First-principles data

Crystal & System & Method & Remark & Result \\
\hline
a free-standing (010) film of 6 cation layers cut from polar orthorhombic (Pca21) Hf0.5Zr0.5O2 & polar axis c, Hf and Zr in alternate planes, with 2 × (O replaced by 2 F) on each face per 27 Å² cell & r2SCAN+rVV10 & not checked against measurements; it may have no barrier to the lower form; only metastable; the k-mesh can miss a band edge & EA (bulk band edge, mean of both faces) 3.19 eV \\
Pca2_1 ZrO2 (101) slab in vacuum (6 cation layers) & polar axis c, with 3 H2O taken up on each face and 1 × (H⁺ taken off on the positive face and H⁺ added on the negative face) per 37 Å² cell & r2SCAN+rVV10 & not checked against measurements; sensitive to the arrangement of H; the k-mesh can miss a band edge & electron affinity from the bulk CBM at the positive polar surface 2.33 eV; EA (bulk band edge, negative polar face) 1.09 eV \\
free-standing (211) slab of antipolar orthorhombic (Pbca) HfO2 with 5 cation layers & indexed on a 10.0 × 5.2 × 5.0 Å cell, with 4 H2O taken up on each face per 89 Å² cell & r2SCAN+rVV10 & not checked against measurements; sensitive to the arrangement of H; the k-mesh can miss a band edge & EA (bulk band edge, higher-vacuum-level surface) 1.90 eV; Eea relative to the bulk conduction-band edge (face with the lower vacuum energy) 1.70 eV \\
free-standing (100) film of 2 cation layers cut from body-centred tetragonal (P42/mnm) GaN & indexed on a 5.5 × 5.5 × 3.2 Å cell, bare & r2SCAN+rVV10 & not checked against measurements; the k-mesh can miss a band edge & EA (bulk band edge, mean of both faces) 3.42 eV \\